Computed values

| formula | space group | case | functional | remark | result |
|---|---|---|---|---|---|
| methylated a-SiO2 (SiOCH model) with 2.8 Si-CH3 and 1.4 OH per nm² | - | reaction [C2H3O2]* + Ru(C6H6)(chd) → [C2H3O2]Ru(C6H6)* + chd (Ru(C6H6)(chd) = (benzene)(1,3-cyclohexadiene)ruthenium) at a full inhibitor layer of acetic acid (bound by AcOH + OH* → C2H3O2* + H2O; 0.7 per nm²), surface cell area 1.45 nm² | ωB97M-V//r2SCAN+rVV10 | not checked against measurements; from a constrained structure, not a true saddle; one patch of a glass that a learned potential made; the products lie above the transition state; the slab may have a lower form | TS energy relative to separated reactants 2.66 eV |
| dissociative attachment process e + SiF2ClI → I⁻ + SiF2Cl in the gas phase | - | - | ωB97M-V//ωB97X-D3(BJ) | not checked against measurements | thermodynamic energy threshold E_thr at 0 K 0.36 eV |
| gaseous GaH2(NH2) | - | name: amidodihydridogallium | r2SCAN-D4//ωB97X-D3(BJ) | not checked against measurements | adiabatic ionization potential 9.02 eV |
| Os on Ir(111) in pseudomorphic registry | - | - | RPBE | the same calculation in r2SCAN+rVV10 missed its lab check on wetting | differential formation energy per atom of monolayer 1, unstrained bulk metal reference (wetting if negative) 0.38 eV; energy change per atom on transferring metal from its unstrained bulk to monolayer 2 -0.13 eV; energy change per atom on transferring metal from its unstrained bulk to monolayer 3 -0.01 eV; surface energy change Δγ at 1 ML, with the film metal referenced to its bulk 0.94 J/m2; E_b(1 ML) = (E_slab + N E_atom − E_ML/slab)/N 7.21 eV; subsurface burial energy of the first monolayer, per atom (negative if burial is favored) -0.39 eV |
| K adatom on free-standing graphene with a divacancy having 4 edge C atoms substituted by O | - | - | HSE06+rVV10 on r2SCAN+rVV10 geometries | not checked against measurements | penetration barrier through the sheet from the landing site 3.52 eV |
| unpassivated (100) surface of silicon with p(2×2)-ordered asymmetric dimers | - | etch step PF3(g) → F (on 1 Si) + PF2 (on 1 Si) (PF3 breaking its P-F bond), cell area 1.18 nm² | transition-state theory on rev-vdW-DF2//r2SCAN+rVV10 | not checked against measurements; a higher saddle may lie on the way | log10 reaction rate (s⁻¹ per free site, from gas, 1 Torr, 250 °C) 4.0; log10 reaction rate (s⁻¹ per free site, from gas, 1 Torr, 600 °C) 3.2; common logarithm of the rate coefficient in s⁻¹ for crossing the barrier from the adsorbed state at 25 °C 6.6; common logarithm of the rate coefficient in s⁻¹ for crossing the barrier from the adsorbed state at 250 °C 9.4; common logarithm of the rate coefficient in s⁻¹ for crossing the barrier from the adsorbed state at 600 °C 10.9 |
| bare Cu(111) | - | (cyclopentadienyl)trimethoxohafnium adsorbed, 0.88 nm² cell | r2SCAN+rVV10 | - | change in the cell's dipole moment on adsorption (positive if its positive end points outward) 0.59 e Å; adsorption-induced work function change -1.21 eV; ΔE_ZPE of adsorption 0.01 eV; entropy change on adsorption (harmonic approximation, 250 °C, 1 bar) -235 J/(mol K) |
| amorphous indium-zinc oxide (1:1 In:Zn) | - | O atom (bonded to 3 In and 1 Zn; 3.69 Å from the defect) at interstitial H (charge -1; as a hydroxyl; nearest metals Zn at 2.4 Å, Zn at 2.6 Å, Zn at 2.7 Å, Zn at 2.7 Å and Zn at 2.9 Å) | r2SCAN | not checked against measurements; a learned potential made the glass; it may ionize in a larger cell; metals trap two of the electrons, and in HSE06 such forms are almost never as stable as charge +1; includes a lasting rearrangement of the glass; without the cell's charged background, about 0.2 eV higher per unit of positive charge; with the core hole its sign may differ | O 1s binding energy shift without final-state effects, relative to the O average in the defect-free film -0.18 eV; initial-state oxygen 1s core-electron binding energy minus that of the same atom without the defect -0.07 eV |
| one Rh atom on free-standing monolayer 1H-TaS2 with one S vacancy in the upper face | - | at the transition state for passing through | rev-vdW-DF2 | - | structural deformation energy of the sheet 3.47 eV |
| Mg in place of one Rh atom in the top plane of the Rh(100) surface | - | - | r2SCAN+rVV10 on rescaled rev-vdW-DF2 geometries | the same calculation in rev-vdW-DF2 missed its lab check on pure metals | energy to replace one rhodium atom with magnesium using the elemental solids as reservoirs -1.60 eV; segregation energy E_seg with respect to the same type of site at a depth of 3.7 Å (negative if this site is favoured) -0.99 eV |
| gas-phase ion-pair formation e⁻ + SiEt4 → SiEt3⁺ + C2H5⁻ + e⁻ | - | - | ωB97M-V//ωB97X-D3(BJ) | not checked against measurements | thermodynamic energy threshold E_thr at 0 K 9.93 eV |
| 2H-tungsten disulfide | - | Ni replacing W (NiW), growth conditions chosen to minimise the dopant's formation energy, chemical potentials of -0.71 eV (Ni) and -2.04 eV (W) referenced to the elements | r2SCAN+rVV10 with HSE06 band edges | a lower state may be missing; not checked against measurements | defect formation energy of the -1 charge state for E_F at the valence band edge 3.81 eV; defect formation energy of the -2 charge state for E_F at the valence band edge 5.16 eV; formation energy with the Fermi level at midgap 3.02 eV |
| Al5Mo | #167 | random vacancies on the Al sublattice, c = 6.2/100 per lattice site, or 8% relative to Al sites only | PBEsol | many defects may have changed form on relaxing | atomic RMSD from ideal lattice sites 0.26 Å; largest principal strain against the perfect crystal at equal volume (in any cell, uncertain by up to 2 points) 0.7 % |
| bixbyite indium oxide | - | O–O defect pair (O(i)–O(i)), charge -2, atom: O with 4 In at 2.13 to 2.16 Å and 6 O at 2.55 to 2.64 Å, part of the defect | HSE06 ΔSCF on r2SCAN geometries | such values missed their lab check | change in oxygen 1s binding energy from its perfect-crystal value -1.99 eV |
| freestanding (-111)-oriented monoclinic HfO2 (P21/c) thin film with a thickness of 5 cation layers | - | H2O uptake: 2 per 44 Å² per face | r2SCAN+rVV10 | not checked against measurements | d_1,2 (cation layers numbered from the surface, mean of both surfaces) 3.141 Å; d_2,3 (cation layers numbered from the surface, mean of both surfaces) 3.149 Å |
| elementary step CH2CCHC* + * → CH2C* + CHC* on Ir(111) | - | - | r2SCAN+rVV10//rev-vdW-DF2 | not checked against measurements | ΔE of reaction with adsorbates at infinite separation 0.19 eV |